| formula | case | method | remark | result |
|---|---|---|---|---|
| TiGa3 (001) grown on PbSe (100) | - | r2SCAN+rVV10 | this method failed a lab check: work of separation | work of separation 1.41 J/m² |
| In (001) contact to single-layer h-BN | - | r2SCAN+rVV10 | - | unrelaxed work of separation 0.277 J/m²; spacing 3.62 Å; work function of the contact 3.955 eV; change of vacuum level on adding the sheet -0.390 eV |
| In0.5Al0.5As0.4375Sb0.5625/InP1−xSbx (x = 0.25), (001) orientation, at the in-plane lattice constant of GaSb | - | HSE06 + spin-orbit coupling | - | electron barrier from the first layer into the second -0.517 eV; hole barrier from the first layer into the second 0.135 eV; calculated first layer's gap 1.003 eV; calculated second layer's gap 0.622 eV |
| crystalline Rh/a-Al2O3 interface, with 2 interfacial O atoms per nm² | - | r2SCAN with HSE06 band edges | a learned potential made the glass; doubtful | hole barrier 3.322 eV |
| BaTiO3/CaTiO3 on AgTa0.25Nb0.75O3(001) | - | a dielectric-dependent hybrid + spin-orbit coupling | this method failed a lab check: barrier for electrons | electron barrier from the first layer into the second 0.405 eV |
| Pt3Te4 (0001)/InGaAs2 (112) [zincblende (110)] contact | - | r2SCAN+rVV10 with HSE06 band edges | this method failed a lab check: a barrier's change between two metals on one substrate | electron barrier 0.11 eV; hole barrier 0.45 eV |
| ZrC (100) contact to single-layer BiOBr | - | r2SCAN+rVV10 with HSE06 band edges | this method failed a lab check: a barrier's change between two contacts, against spectra | hole barrier 3.564 eV |
| 4H-SiC covered by a-Sr0.6La0.4O1.2 | - | r2SCAN with hybrid band edges | a learned potential made the glass | hole barrier 1.847 eV |
| β-AlInxGa1−xO3 (x = 0.25)/β-(InxGa1−x)2O3 (x = 0.125), (010) orientation, at the in-plane lattice constant of β-Ga2O3 | - | a dielectric-dependent hybrid + spin-orbit coupling | - | electron barrier from the first layer into the second -0.858 eV; calculated first layer's gap 5.733 eV; calculated second layer's gap 4.846 eV |
| Ta (110) grown on CaGa4O7 (100) | - | r2SCAN+rVV10 | - | shortest distance across 2.01 Å; interface dipole 0.72 eV |
| Cmce P(010) on Pm-3m LaAlO3(110) | - | r2SCAN+rVV10 | - | work of separation 0.41 J/m²; shortest distance across 2.77 Å; interface dipole -0.02 eV |
| Cr(110) on ZrO2(001) (tetragonal zirconia structure) | - | r2SCAN+rVV10 with HSE06 band edges | - | electron barrier 1.17 eV |
| Ni (001) on a CaO (001) substrate | - | r2SCAN+rVV10 with HSE06 band edges | - | electron barrier 2.56 eV |
| Os/AlSb (001) stack | - | r2SCAN with HSE06 band edges | this method failed a lab check: a barrier's change between two contacts on one III–V crystal; this method failed a lab check: a barrier's change between two nitrides or other such compounds on Si or Ge | electron barrier 0.93 eV; hole barrier 0.64 eV |
| H as an interstitial at the interface of CoSi2(001) on Si(001), with half a plane of Co | 1.69×10¹⁴ per cm² | hybrid DFT (HSE06) | an idealized interface; the same calculation in r2SCAN failed its lab check | electron barrier 0.73 eV; hole barrier 0.43 eV |
| VSb2/AlN (0001) stack | - | DFT (r2SCAN) | - | interface energy 2.03 J/m² |